MgCdZnO3 [P3m1], (11-20) surface, 8.4 Å film; vdW-DF-C09; electron affinity 4.20 eV
Sr2CuO3 [Immm], (100) surface plane, slab thickness = 5.3 Å; DFT-PBE; mean distance to the nearest neighbour 2.081 Å; distance between the film's outermost nuclei 3.743 Å; shortest distance between two atoms 1.957 Å
Sc2Ge2S5 [P-3m1], bromine-for-sulfur substitution (Br_S) (next to 3 Ge and 3 Sc), 1/20 substitution; MACE-MPA-0 (machine-learned potential) (remark: doubtful: it includes the strain energy of another functional's geometry); substitution energy 0.29 eV
TiTaSi4 [Amm2], neutral titanium antisite on the silicon site (Ti_Si) (site 3 of 4), 30-site supercell, all Δμ = 0 relative to the elemental phases; PET-OMAD-S (machine-learned potential); formation energy 0.57 eV
ScInO3 [R-3], neutral missing scandium atom (V_Sc), 40-site supercell, all Δμ = 0 relative to the elemental phases; DFT-PBEsol; formation energy 13.74 eV
Hf2ZrS2Se4 [Cm], 2D form, number of layers: 1; rVV10; electron affinity 5.13 eV
ScAlO3 [R3m], (11-20) surface plane, slab thickness = 11.2 Å; DFT-PBEsol; electron affinity 2.49 eV
GeSiO4 [P21/c], (010) surface, 8.7 Å film; DFT-PBEsol; ionization energy 8.30 eV
MoTe2, As substituting for Te in a sheet, 12.5% As; DFT-r2SCAN; calculated gap between filled and empty levels 0.171 eV
In2AlAs3 [Cc], (010) surface, 12.8 Å film; DFT-PBEsol; ionization energy 4.95 eV
15R-ZnS [R3m], (11-20) surface, 7.7 Å film; DFT-PBE; ionization energy 6.17 eV; vs lab value: ZnS (phase not stated): ionisation energy 7.5 eV
GaBAl6N8 [F-43m]; PET-OMat-S (machine-learned potential); formation energy -1.16 eV/atom